Simulation summary

Compound  Symmetry  Case  Functional  Remark  Result
Ti5Ru3 intermetallic  P4/mmm  -  HSE06  -  K0 198 GPa
ordered CoAl0.5In0.5  P-3m1  -  r²SCAN  doubtful: the cells may be in different spin or electronic states, so their differences needn't come from the stated change  D(E) averaged from about 0.4 eV below to about 0.4 eV above EF 0.463 states/eV per atom; spin polarisation near the Fermi level -7.55 %; maximum local spin moment 1.015 μB
Be8CoIrAl2  P-4m2  +0.5% uniaxial strain along [100]  r²SCAN  -  average volume per atom 9.1 A^3/atom
Hg2Pb3SnS6 (mercury lead tin sulfide)  P3m1  -  HSE06  -  computed min. direct gap 0.778 eV
NaLiBeGeSe4  I-4  -0.5% uniaxial strain along [001]  revTPSS  -  me* 0.68 m₀
Ti2InN  P63/mmc  -1.5% biaxial strain in the (0001) plane  LDA  -  D(E) averaged from about 0.2 eV below to about 0.2 eV above EF 0.472 states/eV per atom
FeCl2  R-3m  -  rev-vdW-DF2  -  computed VBM–CBM gap 0.00 eV
Ca2PtNiO6 (calcium platinum nickel oxide)  R-3  -  MACE-MPA-0 (machine-learned potential)  without LO-TO splitting  highest phonon wavenumber at q = 0 (without LO–TO splitting) 602 cm⁻¹
In4Al3P6As  R3m  -  r²SCAN  -  a-axis length 4.062 Å; cell length c 69.81 Å; density ρ 3.999 g/cm³; mean NN distance 2.451 Å
Co2Ni2GeSi  P4mm  -  PBEsol  -  magnetization M 0.11 μ_B/atom
Mo4GaTe4Se4  F-43m  +1.5% biaxial strain in the (001) plane  TM  doubtful: the smearing may have much effect on the result  spin polarisation near the Fermi level -11.98 %; maximum local spin moment 0.207 μB
PdAu2F5 (palladium gold fluoride)  C2/m  -  PBEsol  -  formation energy -0.80 eV per atom
Y2Pd6In  P-3m1  -  HSE06  -  formation energy -0.90 eV per atom
ordered Cd0.6Zn0.4Te  I-4m2  -  LDA  -  formation energy -0.22 eV per atom
Mg2PbHg4Se7 (magnesium lead mercury selenide)  R3m  at 4 GPa  PET-OMat-S (machine-learned potential)  -  average volume per atom 28.4 A^3/atom
Rb2NaMnH6 (rubidium sodium manganese hydride)  P-3m1  -  AM05  without LO-TO splitting  highest phonon wavenumber at q = 0 (without LO–TO splitting) 1570 cm⁻¹